Calculated properties

According to RPBE//rev-vdW-DF2, the reaction SiC* → C* + Si* on Si-terminated CoSi2(111) has an activation barrier from the adsorbed reactant of 1.00 eV.
According to r2SCAN meta-GGA, wurtzite Al0.83Sc0.17N with In on 8.33% of the cation sites (stress-free, one quasi-random Al36Sc8In4N48 cell) (remark: not checked against measurements) has a lattice constant a of 3.217 Å and a lattice constant c of 5.079 Å.
According to r2SCAN meta-GGA, an O atom (bonded to 2 In and 1 Ga; 3.86 Å from the defect) at an O vacancy holding one H (charge -1; as H on metal; the missing O was bonded to 2 In and 1 Ga; nearest metals In at 1.9 Å, Ga at 1.9 Å, In at 2.1 Å, Zn at 3.9 Å and Zn at 3.9 Å) in low-density amorphous InGaZnO4 (5.53 g/cm³) (remark: such values missed their lab check; a learned potential made the glass; metals trap two of the electrons, and in HSE06 such forms are almost never as stable as charge +1) has a quadrupole coupling C_Q of ¹⁷O of 5.20 MHz and a field-gradient asymmetry η of 0.29.
At the GGA-PBEsol level, the band of the antisymmetric Si-Cl stretch of Cl bonded to Si (mixed with the skeletal bend at Si bonded to C, two Cl and O; one mode per cell) at the reacting site after the step O-H* + Si(nPr)Cl3 → O-Si(nPr)Cl2* + HCl on amorphous SiO2 with 4.1 OH per nm² (1.5 nm² cell) (remark: one small patch, and a learned potential made the glass; the product may have lower forms) shows a mean length of the stretching bonds of 2.062 Å.
At the r²SCAN-D4//ωB97X-D3(BJ) level, the gas-phase dissociation SnCl3(OtBu) → SnCl3 + OtBu (remark: not checked against measurements) shows a bond dissociation energy at 0 K of 2.94 eV.
At the binary-encounter-Bethe (BEB) theory on Hartree-Fock orbitals with an ωB97M-V threshold level, gaseous Ru(OAc) (name: (acetato)ruthenium) (remark: not checked against measurements; Hartree-Fock's electronic state may differ from DFT's) shows a total electron-impact ionization cross section at 50 eV of 12.2 Å², a total electron-impact ionization cross section at 70 eV of 13.2 Å², a total electron-impact ionization cross section at 100 eV of 13.2 Å², a total electron-impact ionization cross section at 200 eV of 11.0 Å², a total electron-impact ionization cross section at 500 eV of 6.75 Å² and a total electron-impact ionization cross section at 1000 eV of 4.16 Å².
According to r2SCAN meta-GGA, an O atom (bonded to 2 In and 1 Ga at 1.84 to 2.12 Å) in amorphous phase of In-Ga-Zn-O with 2:1:1 cation stoichiometry (defect-free, quenched sample 3) (remark: such values missed their lab check; a learned potential made the glass) has a quadrupole coupling C_Q of ¹⁷O of 4.78 MHz and a field-gradient asymmetry η of 0.44.
At the CCSD(T)//ωB97X-D3(BJ) level, the gas-phase electron-impact dissociative ionization e + ZrF(NH2) → ZrF⁺ + NH2 + 2e (remark: not checked against measurements; a ground state's spin is unsure) shows a thermochemical threshold energy at 0 K of 11.04 eV.
According to RPBE//rev-vdW-DF2, the reaction Mo(acac)* → Mo(CH3C(O)CC(CH3)O)* + H* on Mo(110) (acac: acetylacetonate) has an activation barrier from the adsorbed reactant of 0.54 eV.
At the rev-vdW-DF2 level, an ordered monolayer of the thiol C2H6S (R-SH → RS* + ½ H2, R = ethyl) on bare W(110) (4.72 molecules per nm², 1 per cell) (remark: this kind of calculation missed its lab check; such changes were mostly too negative) shows a change in work function on coating of -2.11 eV.
At the HSE06//r²SCAN+rVV10 level, the removal of one surface atom as TiBr4(g) on bare anatase TiO2(101) after bromine-for-oxygen substitution (5.2 O nm⁻² replaced, Br:O exchange ratio 2:1) (1.16 nm² cell) (remark: not checked against measurements; a rebuilt layer, which a real surface needn't reach; an upper bound) shows a removal energy (at the easiest site found, with any ligands taken from the surface) of 2.21 eV.
According to B2GP-PLYP-D3(BJ)//ωB97X-D3(BJ), dissociative electron attachment to gas-phase Bi(SH)3 forming SH⁻ and Bi(SH)2 (remark: not checked against measurements) has a thermochemical threshold energy at 0 K of 0.13 eV.